We ran r²SCAN+rVV10 on the etch step *AlF2 + *F → AlF3(g) (the Al is an adatom, and takes F from the terrace) on RuAl(110) with 1.0 F per nm² on its terrace (1.00 nm² surface cell) (remark: r2SCAN+rVV10's magnetism here may be an artefact) and found that its Al-F distance at the transition state (a bond that the reaction forms) is 2.15 Å, its Ru-F distance at the transition state (a bond that the reaction breaks) is 2.37 Å, its Al-F distance at the transition state (a bond that the reaction breaks) is 1.89 Å and its lower bound on the transition state's imaginary frequency is 152 cm-1.